DFT results

compound & system & theory & remark & result \\
\hline
Fd-3m diamond containing 2.8×10²¹ cm⁻³ of substitutional Al (1.56% of all C sites) & non-SOC calculation, ordered array of neutral impurities, host at its undoped r2SCAN lattice constants & LAK on r2SCAN geometries & not checked against measurements; its carriers are neither clearly free nor bound & ΔE_CBM (doped minus undoped, host cores aligned) 0.075 eV; unfolded spectral weight of the conduction band minimum 93 %; Al character of the CBM 2.2 %; CBM exchange splitting ΔEex (minority − majority) 0.007 eV \\
magnesium-doped Si3Ge (P-4m2) containing 7.5×10²⁰ cm⁻³ of substitutional Mg_Si (2.08% of that sublattice) & ordered alloy, periodic neutral dopants, site beside 2 Si and 2 Ge, undoped r2SCAN lattice, site symmetry mm2, no SOC & TASK on r2SCAN geometries & not checked against measurements; its carriers are neither clearly free nor bound & ΔE_CBM (doped minus undoped, host cores aligned) 0.071 eV; unfolded spectral weight of the conduction band minimum 93 %; Mg character of the CBM 0.4 % \\
Si (Fd-3m) with V on 1.56% of the Si sites (7.7×10²⁰ cm⁻³) & periodic array of neutral dopants, at the undoped r2SCAN lattice, no spin-orbit coupling & TASK on r2SCAN geometries & not checked against measurements; its carriers are neither clearly free nor bound & ΔE_CBM (doped minus undoped, host cores aligned) 0.070 eV; unfolded spectral weight of the conduction band minimum 77 %; V character of the CBM 12 %; CBM exchange splitting ΔEex (minority − majority) -0.003 eV \\
SiGe (F-43m) at a substitutional Cd doping level of 3.7×10²⁰ cm⁻³ (Ge-site dopant fraction x = 1.56%) & chemically ordered alloy, periodic neutral impurities, r2SCAN lattice of the undoped host, spin-orbit coupling neglected & r2SCAN meta-GGA & not checked against measurements; its carriers are neither clearly free nor bound & ΔE_CBM (doped minus undoped, host cores aligned) 0.039 eV; unfolded spectral weight of the conduction band minimum 98 %; Cd character of the CBM 0.5 % \\
Si:Mg (Fd-3m, [Mg] = 7.7×10²⁰ cm⁻³, 1.56% of Si sites) & non-SOC calculation, ordered array of neutral impurities, host at its undoped r2SCAN lattice constants & r2SCAN meta-GGA & not checked against measurements; its carriers are neither clearly free nor bound & ΔE_CBM (doped minus undoped, host cores aligned) 0.068 eV; unfolded spectral weight of the conduction band minimum 96 %; Mg character of the CBM 0.6 %; CBM exchange splitting ΔEex (minority − majority) 0.021 eV \\
AlAs (F-43m) at a substitutional Cd doping level of 3.4×10²⁰ cm⁻³ (Al-site dopant fraction x = 1.56%) & non-SOC calculation, ordered array of neutral impurities, host at its undoped r2SCAN lattice constants & r2SCAN meta-GGA & not checked against measurements; its carriers are neither clearly free nor bound & ΔE_CBM (doped minus undoped, host cores aligned) 0.027 eV; unfolded spectral weight of the conduction band minimum 99 %; Cd character of the CBM 0.7 % \\
AlAs (F-43m) at a substitutional Si doping level of 3.4×10²⁰ cm⁻³ (As-site dopant fraction x = 1.56%) & non-SOC calculation, ordered array of neutral impurities, host at its undoped r2SCAN lattice constants & LAK on r2SCAN geometries & not checked against measurements; its carriers are neither clearly free nor bound & ΔE_CBM (doped minus undoped, host cores aligned) 0.020 eV; unfolded spectral weight of the conduction band minimum 100 %; Si character of the CBM 0.4 % \\
InAlP2, P-4m2 phase, with 3.12% of P replaced by Ge (6.8 × 10^20 cm^-3) & chemically ordered alloy, periodic neutral impurities, r2SCAN lattice of the undoped host, spin-orbit coupling neglected & TASK on r2SCAN geometries & not checked against measurements & ΔE_CBM (doped minus undoped, host cores aligned) 0.017 eV; unfolded spectral weight of the conduction band minimum 99 %; Ge character of the CBM 1.0 %; CBM exchange splitting ΔEex (minority − majority) 0.014 eV \\
ZnSe (F-43m) with Cu on 3.12% of the Zn sites (6.9×10²⁰ cm⁻³) & periodic array of neutral dopants, at the undoped r2SCAN lattice, no spin-orbit coupling & r2SCAN meta-GGA & not checked against measurements; its carriers are neither clearly free nor bound & ΔE_CBM (doped minus undoped, host cores aligned) 0.042 eV; unfolded spectral weight of the conduction band minimum 100 %; Cu character of the CBM 0.9 %; CBM exchange splitting ΔEex (minority − majority) 0.004 eV \\